DFT results

Compound	Symmetry	Method	Result
monoclinic Ca8PdAu2	#12	r²SCAN	Fermi-level DOS including spin-orbit effects 0.84 per eV per atom
orthorhombic Pd3Pt3Sn2	#47	r²SCAN	Fermi-level DOS including spin-orbit effects 0.27 per eV per atom
monoclinic Bi2NiRhO8	#10	r²SCAN+U	Fermi-level DOS including spin-orbit effects 0.15 per eV per atom
monoclinic Ta5Rh	#12	r²SCAN	Fermi-level DOS including spin-orbit effects 0.56 per eV per atom; atomization energy per atom with SOC 7.39 eV/atom
Ag2PaBr8	C2/m	r²SCAN+rVV10	Fermi-level DOS including spin-orbit effects 0.17 per eV per atom
Y2Pd2Pb	P4/mbm	r²SCAN	Fermi-level DOS including spin-orbit effects 0.53 per eV per atom
TlFeHfS3	Cmcm	r²SCAN	Fermi-level DOS including spin-orbit effects 0.23 per eV per atom
hexagonal AgTaS2	#194	r²SCAN	Fermi-level DOS including spin-orbit effects 0.14 per eV per atom
monoclinic TlCuScS3	#11	r²SCAN	Fermi-level DOS including spin-orbit effects 0.44 per eV per atom
hexagonal NbPtSi	#189	r²SCAN	Fermi-level DOS including spin-orbit effects 0.62 per eV per atom; atomization energy per atom with SOC 6.19 eV/atom
tetragonal Zr2Ni2Au	#127	r²SCAN	Fermi-level DOS including spin-orbit effects 0.53 per eV per atom
C15 TaCo2	-	r²SCAN	Fermi-level DOS including spin-orbit effects 0.75 per eV per atom; atomization energy per atom with SOC 5.70 eV/atom